DFT results

Calculations on a phosphorus–antimony defect pair (P_Ge–Sb_Ge) in diamond-cubic Ge (at the measured lattice, charge 0, atom: Ge with 1 P at 2.34 Å and 3 Ge at 2.45 to 2.46 Å, 2.3 Å from the defect) with PBEsol ΔSCF on r²SCAN geometries (remark: such values missed their lab check; one k-point can split like atoms by about 0.3 eV) yield a Ge 2p BE shift vs. pristine crystal of 0.10 eV. With r²SCAN with a full core hole, we obtain for an O atom (neighbours Ga at 1.92 Å (which has 4 O), Ga at 1.95 Å (4 O), Ga at 1.98 Å (4 O), Zn at 2.22 Å (4 O)) in amorphous Ga-Zn oxide (Ga:Zn = 1:1) (defect-free, quenched sample 5, 1 eV broadening, energy scale calibrated to ZnO's measured peak) (remark: such values missed their lab check; a learned potential made the glass) an E_onset (O K-edge, σ = 0.25 Mb) of 533.37 eV, an O K-edge absorption centroid position in the 528–548 eV window of 538.41 eV, a X-ray absorption peak energy Ep (O K edge, 1st of 2 peaks) of 534.9 eV and an O K-edge photoabsorption peak location (no. 2 of 2) of 537.9 eV. Calculations on chlorine-doped c-SrTiO3 (Pm-3m) (Cl on 4.17% of O sites, 2.1×10²¹ Cl atoms per cm³) (periodic charge-neutral doping, pristine r2SCAN lattice constants, SOC not included) with r2SCAN (remark: the same calculation in HSE06 missed its lab check; forms that distort the whole host were lower) yield a theoretical Δ(EC − EV) of the pristine host with the same density n of jellium-compensated electrons of 0.177 eV, a m*_opt (undoped host + jellium, same electron concentration) of 0.790 mₑ and an unscreened ħω_p (undoped host, same electron count, jellium background) of 1.91 eV. With r²SCAN+rVV10, we obtain for the reaction O-SiH2Me* + NH3 → O-SiHMe(NH2)* + H2 (co-reactant's ligand exchange; following O-H* + SiH3Me → O-SiH2Me* + H2; the grafted Si is bonded to one O of the surface) on (101)-oriented alpha-cristobalite SiO2 with a silanol number of 4.9 OH/nm2 (all single silanols) (computational cell spanning 1.63 nm^2) an energy of the slab's highest occupied state with respect to vacuum after reaction and desorption of any gaseous byproduct of -7.13 eV, an E_LUMO of the reacted slab vs. vacuum (any gas-phase product removed) of -1.14 eV and a change in outward dipole moment per cell from the pre-reaction to the post-reaction surface (any gaseous product removed) of 0.30 e Å. Calculations on Bi on Zr's site in monoclinic ZrO2 [P21/c] (charge 0, spin 1/2, about C1 symmetry, nucleus: O with 3 Zr at 2.16 to 2.24 Å and 1 Bi at 2.27 Å, 2.27 Å from the atom with the most spin) with HSE06 (remark: this charge is never the stable one) yield an oxygen-17 hyperfine interaction tensor eigenvalue closest to zero of -35.3 MHz, a principal component of A(¹⁷O) with the second-largest magnitude of -35.5 MHz, an oxygen-17 hyperfine interaction tensor eigenvalue farthest from zero of -104 MHz and a core-polarisation term of the isotropic ¹⁷O HFCC of 19.1 MHz. With RPBE//rev-vdW-DF2, we obtain for CHNH(a) → HCN(a) + H(a) on the Al-terminated (10-11) face of Ni2Al3 (remark: not checked against measurements) a ΔE of reaction with adsorbates at infinite separation of 0.22 eV. With B3LYP-D4/C-PCM with no outer waters, we obtain for [Zn(C5H10NO2S)(H2O)3]+ in water (octahedral, singlet, ligand bound by 1 amine N, 1 carboxyl O and 1 thioether S; ligand, in any protonation state: L-methioninate) a largest harmonic wavenumber of 3832 cm-1. With rev-vdW-DF2, we obtain for NH3(a) → NH2(a) + H(a) on Si-terminated NbSi2(10-12) predosed to a coverage of 5.9 N atoms/nm² (periodic surface cell of 1.53 square nanometres) (remark: this method missed its lab check on clean surfaces' barriers; the layer has a lower arrangement that the search missed; the surface itself rearranges; counts from the reactant's rearranged layer; the top may be too high, as its layer is in a higher form than the reactant's; any barrier to entering the layer is left out) a transition-state energy referenced to the vapor-phase reactant of 0.04 eV.